Calculated properties

formula; space group; case; functional; remark; result
wurtzite AlN; P63mc; Zn on Al's site next to interstitial H, charge -1, spin 1/2, about Cs symmetry, nucleus: Zn with 4 N at 2.01 to 2.04 Å, part of the defect, 2.37 Å from the atom with the most spin; HSE06; "this charge is never the stable one; the isotropic part lacks core polarization"; "smallest-magnitude principal value of the ⁶⁷Zn hyperfine tensor 2.49 MHz; middle ⁶⁷Zn A-tensor principal value (ordered by magnitude) 2.53 MHz; zinc-67 hyperfine interaction along the principal axis of strongest coupling 3.37 MHz"
alpha-quartz SiO2; P3221; Tc on Si's site, charge +1, spin 1, about C2 symmetry, nucleus: Tc with 4 O at 1.80 Å, part of the defect and with the most spin; DD-PBE0 on HSE06 geometries; not checked against measurements; e²qQ/h of ⁹⁹Tc -12.9 MHz
β-Ga2O3; C2/m; Ca on Ga's site next to Zn on Ga's site, in its lowest form at each charge; r2SCAN; "the pair may not be bound; not checked against measurements"; "ΔV_rel (q = -2, EF = EV) 16.2 Å3; defect relaxation volume in charge state -2 at EF = E_CBM 1.7 Å3; formation energy shift per percent of tensile biaxial (001) strain, q = -2, at EF = EV -274 meV/%; linear coefficient of E_f(ε) for uniaxial stress in the [100] direction, ε > 0 in tension, charge state -2, εF at the VBM -61 meV/%"
Ru(C2H5)Cp(CO)2* → Ru(CH3CH)Cp(CO)2* + H* on Ru(10-15) precovered with 4.1 C2H5 per nm²; -; 1.69 nm² of surface per periodic cell; harmonic transition-state theory on RPBE//rev-vdW-DF2; "any barrier to entering the layer is left out; may be too fast, as any rise to the separated fragments isn't counted"; log10(sr) at 300 °C, with sr the reactive sticking coefficient without blocking by the layer -16.1
a-In–Ga–Zn–O with cation ratio In:Ga:Zn = 3:1:1; -; "Ga atom (bonded to 5 O; to 4 O without the defect; 3.27 Å from the defect) at an O vacancy with one H 3.9 Å away (charge -1; as H on metal; the missing O was bonded to 2 In and 1 Zn; the metals nearest to the vacant site are Ga at 1.1 Å, Zn at 1.8 Å, Zn at 2.0 Å, In at 3.3 Å and Zn at 3.4 Å)"; HSE06 on r²SCAN geometries; "such values missed their lab check; a learned potential made the glass; it may ionize in a larger cell; metals trap two of the electrons, and in HSE06 such forms are almost never as stable as charge +1"; C_Q(⁷¹Ga) 25.5 MHz
alpha-BeO; -; defect pair of a B substitutional on Be and a F substitutional on O, charge 0, atom: F with 3 Be at 1.66 to 1.72 Å, part of the defect; HSE06 ΔSCF on r²SCAN geometries; such values missed their lab check, which had only other elements; F 1s binding energy minus that of fluorine substituting for oxygen in charge state +1 -1.07 eV
intermediate along the protonolysis pathway PtF6(g) + CH3SH(g) → Pt(CH3S)F5(g) + HF(g); -; triplet, whose only reacting bonds are the old Pt-F and the new H-F; PW6B95-D3(BJ)//ωB97X-D3(BJ); "not checked against measurements; strong spin-orbit coupling is left out"; 298 K enthalpy referenced to the isolated reactants -261.4 kJ/mol
Pt substituting for Ti in amorphous Ru50Ti50; -; avg. over sites; PBEsol on r²SCAN geometries; "not checked against measurements; a learned potential made the glass; only 1 site gave a value; sites were chosen for an easy hop of the host's atom"; "solute–vacancy binding energy for an adjacent Ti vacancy (positive = attraction) 0.09 eV; vacancy exchange barrier with a neighboring Ti vacancy 1.19 eV"
amorphous In-Ga oxide (In:Ga = 1:2); -; "In atom (with a share of the trapped electrons; neighbours O at 2.09, 2.22, 2.28 and 2.32 Å; nearest metal In at 2.69 Å; 5.01 Å from the defect) at interstitial H (charge -1; as a hydroxyl; nearest metals Ga at 2.4 Å, Ga at 2.6 Å, In at 2.7 Å, Ga at 2.9 Å and In at 2.9 Å)"; r2SCAN; "a learned potential made the glass; metals trap two of the electrons, and in HSE06 such forms are almost never as stable as charge +1; includes a lasting rearrangement of the glass"; additional s electron count in the atom's sphere compared with its defect-free value 0.15
gaseous ZnCl(OiPr); -; name: chloro(isopropoxo)zinc; G0W0@ωB97X-D3(BJ)//ωB97X-D3(BJ); not checked against measurements; "BE of occupied level 14 (levels counted from the highest, degeneracies grouped) 19.7 eV; BE of occupied level 15 (levels counted from the highest, degeneracies grouped) 22.8 eV; BE of occupied level 16 (levels counted from the highest, degeneracies grouped) 24.6 eV; BE of occupied level 17 (levels counted from the highest, degeneracies grouped) 24.7 eV; BE of occupied level 18 (levels counted from the highest, degeneracies grouped) 30.1 eV"
ferroelectric Pca21-phase ZrO2 with uncompensated V_O (1.56% of O sites); -; (111) film at +2% biaxial strain, Zr32O63 cell, lowest unconstrained path found for polarization reversal in 32 formula units; HSE06 on r²SCAN+rVV10 geometries; "not checked against measurements; the saddle is unconfirmed; a path that begins at a vacancy wasn't tried"; ferroelectric switching barrier 22.3 meV per formula unit
a-In–Ga–Zn–O with cation ratio In:Ga:Zn = 1:4:1; -; "Ga atom (bonded to 4 O; 2.47 Å from the defect) at interstitial H (charge -1; as H on metal; nearest metals Ga at 1.6 Å, Ga at 1.6 Å, Ga at 2.5 Å, Ga at 3.1 Å and Ga at 3.3 Å)"; HSE06 on r²SCAN geometries; "such values missed their lab check; a learned potential made the glass; usually not the lowest form at this charge; includes a lasting rearrangement of the glass"; C_Q(⁷¹Ga) -15.1 MHz
bare Si0.5Ge0.5(100), with buckled dimers (p(2×2)); -; "surface Ge atom (bonded to 3 Si, and to Al of the adsorbate; 0.3 Å below the adsorbate-free surface's top heavy atom) beside reacted AlMe2(OiPr) (split into C4H10AlO (on Ge and Si) and CH3 (on Si)), coverage 0.82 per nm²"; HSE06 ΔSCF on r²SCAN+rVV10 geometries; "its lab check passed, but had no case like this; one random arrangement of the alloy; a 3p hole stands in for the 3d one; other products may be lower"; "Ge 3d5/2 BE (vs. E_vac of the adsorbate-free surface, one-point calibration to experiment) 33.98 eV; Ge 3d5/2 binding energy shift relative to the substrate peak 0.04 eV"
interstitial F at the coincidence interface of Si-terminated CoSi2(111) with two sheets of graphene; -; one solute atom per 1.10 nm², matched at 3:7 surface cells, rotated by 10.9°, graphene strained by 0.1% and 0.1%; RPBE+D4; "not checked against measurements; an idealized interface, with no sites tried inside the graphene"; segregation energy from its most stable form, which pushes one Co off its site into an interstice, in bulk CoSi2 (negative if bound) (most stable site) -3.04 eV
Hf0.5Zr0.5O2 (polar orthorhombic, No. 29) doped with Al on 3.12% of cation sites and H on 1.56% of anion sites; -; zero stress, one Zr16Hf15AlO63H SQS supercell, coherent switching, oxygen moving across the cation planes, Pbcm pathway; PBEsol; not checked against measurements; "ferroelectric switching barrier 147.8 meV per formula unit; energy of the switched state referenced to the as-built state, dopants staying on the same sites 16.7 meV per formula unit; ferroelectric polarization Ps along c, half of the total reversal 2P_s 69.5 μC cm⁻²"
Sb-doped GaN (P63mc, 2.78% of N sites substituted, 1.2×10²¹ cm⁻³); -; non-SOC calculation, ordered array of neutral impurities, host at its undoped r2SCAN lattice constants; HSE06 on r²SCAN geometries; "this method missed its lab check; other states lie between the host-like edges"; calculated change in the gap between the host-like VBM and CBM on doping 0.192 eV
the gas-phase dissociative ionization e⁻ + SiPhCl2 → SiCl2⁺ + Ph + 2 e⁻; -; -; CCSD(T)//ωB97X-D3(BJ); not checked against measurements; thermodynamic energy threshold E_thr at 0 K 12.11 eV
adsorbate-free Cu(111); -; one impact of a neutral 5 eV F atom, impacting along the normal, in-plane distances 0.71 Å and 1.90 Å from two uppermost Cu atoms, at 0 K; r²SCAN molecular dynamics; "the total energy wasn't well conserved; one trajectory, not a mean"; "kinetic energy of the remaining atoms at the end of the simulation (703 fs) 1.61 eV; potential energy change at the end of the simulation (703 fs) -1.50 eV; total energy absorbed by the damping that represents the bulk at the final time of 703 fs 4.84 eV"
bare m-HfO2(-111) surface; -; C atom (bonded to 3 H and S) of intact adsorbed MeSH, surface coverage 0.76 nm⁻²; PBEsol ΔSCF on r²SCAN+rVV10 geometries; "its lab check passed, but had no case like this; at best metastable, as a reacted form is lower"; C 1s BE (vs. E_vac of the adsorbate-free surface, one-point calibration to experiment) 290.87 eV
HfF4(100) facet; -; ligand transfer F* + BF2Cl → Cl* + BF3, which hands Cl to a top Hf atom (originally bonded to 6 F), simulation cell with a 1.52 nm² cross-section parallel to the surface; transition-state theory on r²SCAN+rVV10; "this method missed its lab check on barriers; the products lie above the transition state"; "log10 of the unimolecular rate constant in s⁻¹ at 150 °C, adsorbed state to transition state 11.4; log10 of the unimolecular rate constant in s⁻¹ at 250 °C, adsorbed state to transition state 11.7; log10 of the unimolecular rate constant in s⁻¹ at 350 °C, adsorbed state to transition state 12.0"
α-Al2O3; R-3c; C on Al's site next to C on O's site, in its lowest form at each charge; r2SCAN; not checked against measurements; "(0/-) defect level above the top of the valence band 2.80 eV; rate of change with pressure of ET − EV for the (0/-1) level 2 meV/GPa; pressure coefficient of the (0/-1) transition level relative to the conduction band, as depth below the CBM 48 meV/GPa"
Mn-for-Al substitution at the Σ5 (210)[001] symmetric tilt grain boundary in NiAl of CsCl type; -; Al substitutional site, 1.9 Å off the boundary plane, 1 solute/0.73 nm²; r2SCAN; not checked against measurements; segregation energy E_seg (zero: solute substituting in bulk NiAl, negative: bound) -0.16 eV
adsorbate-free Ag(111) surface; -; ordered monolayer of the carboxylic acid C7HF5O2 (R-COOH → RCOO* + ½ H2, R = pentafluorophenyl), 2.78 molecules/nm², 1 per cell; rev-vdW-DF2; -; "average number of molecule–surface bonds 3 per molecule; average O(molecule)–Ag(surface) bond distance 2.38 Å"
Al7GaN8; Cm, monoclinic; Au substitutional on Ga, alloy with an ordered atomic arrangement; r²SCAN with HSE06 band edges; a charge may not be stable; maximum stable charge state 2 e
hexagonal wurtzite CdSe (P6₃mc) containing 4.9×10²⁰ Cl per cm³ on Se sites, 2.78% of them; -; regular array of uncharged dopant atoms, r2SCAN+rVV10-optimized cell of the undoped host, spin-orbit effects omitted; LAK on r²SCAN geometries; the same calculation in HSE06 missed its lab check; "optical bandgap increase with EF raised rigidly in the undoped host bands to give the same electron count 1.159 eV; optical effective mass of the undoped host in the rigid-band approximation at the same electron concentration 0.337 mₑ; rigid-band unscreened plasma energy of the pristine host at equal electron density 1.41 eV"
elementary step CHOH* → HCO* + H* on D0₂₃-type ZrAl3(110) with Al termination; -; -; RPBE//rev-vdW-DF2; -; activation energy (Ea) relative to the adsorbed reactant state 0.96 eV
Hf-O hydrolysis step in acidic wet etching of HfO2 (modeled by the Hf(OH)3-OHf(OH)3 cluster) with aqueous H3O⁺; -; 2 more waters included explicitly, 1 mol dm⁻³ etchant, proceeds by hydrolysis; r²SCAN-D4/SMD//B3LYP-D4; "this method missed its lab check; the change with temperature is unreliable; the metal has fewer neighbors than in many solids, so may react far more easily than its film; the metal may hold too few waters; ωB97M-V's barriers on metals are below measured ones; forms with a further bridge, which can be much lower, were left out"; "log10 k (Eyring, per bond, k in s⁻¹, 80 °C, 1 M etchant) 5.0; log10 k (Eyring, per bond, k in s⁻¹, 160 °C, 1 M etchant) 6.5"
Si(111) surface with H termination; -; "reaction Ga(CH3)3(g) + H* → Ga(CH3)2* + CH4(g) (exchange with a surface group; the two bonds swap partners) at a surface Si atom, cell cross-section 1.15 nm² parallel to the surface"; HSE06-D3(BJ)//r²SCAN+rVV10; not checked against measurements; "adsorption energy before reaction (negative if bound) -0.50 eV; ΔE_rxn from the separated reactants to the separated products -1.08 eV; energy of reaction from isolated reactants to adsorbed products, before any product desorbs -1.22 eV; E_des (product) 0.14 eV"
gaseous Ru(C2H4)(CO)2; -; name: dicarbonyl(ethylene)ruthenium; G0W0@ωB97X-D3(BJ)//ωB97X-D3(BJ); not checked against measurements; "BE of occupied level 1 (levels counted from the highest, degeneracies grouped) 8.2 eV; BE of occupied level 2 (levels counted from the highest, degeneracies grouped) 9.0 eV; BE of occupied level 3 (levels counted from the highest, degeneracies grouped) 9.6 eV; BE of occupied level 4 (levels counted from the highest, degeneracies grouped) 10.8 eV; BE of occupied level 5 (levels counted from the highest, degeneracies grouped) 13.0 eV; BE of occupied level 6 (levels counted from the highest, degeneracies grouped) 14.5 eV"
4H-SiC:Cd (P63mc, [Cd] = 3.0×10²¹ cm⁻³, 6.25% of C sites); -; neutral impurity under periodic boundary conditions, hexagonal-layer site surrounded by 4 Si, site-symmetry group 3m, cell held at the undoped r2SCAN lattice, without spin-orbit coupling; TASK on r²SCAN geometries; "not checked against measurements; the structure may be peculiar to so small a cell; another form is close in energy, and other methods may prefer it; the conduction band edge is ill-defined"; "doping shift of the fourth-lowest component of the split conduction band edge 0.523 eV; percentage spectral weight of the fourth-lowest split CBM level 9 %"
HfZrO4; Pc; Mg on Hf's site next to interstitial H, polar orthorhombic phase, Hf and Zr in alternate (001) planes, charge 0, spin 1/2, about C1 symmetry, nucleus: Mg with 7 O at 2.06 to 2.36 Å and 1 H at 2.14 Å, part of the defect, 2.1 Å from the atom with the most spin; PBEsol on HSE06 geometries; this charge is never the stable one; "magnesium-25 quadrupole coupling constant eQV_zz/h 6.98 MHz; spin density integrated over the atom's Voronoi cell -0.004 electrons"
Rh(CH2CHCH2)(CO)2_ads → Rh(CH2CHCH2)(CO)_ads + CO_ads on the Rh(111) slab (areal density of preadsorbed CO = 7.9 nm⁻²); -; 1.01 nm² of surface per periodic cell; harmonic transition-state theory on RPBE//rev-vdW-DF2; "may be too fast, as any rise to the separated fragments isn't counted; the reactant is unbound in this method, so this means little"; "200 °C forward rate constant, log10(k/s⁻¹) 8.6; 300 °C forward rate constant, log10(k/s⁻¹) 9.3; 400 °C forward rate constant, log10(k/s⁻¹) 9.9"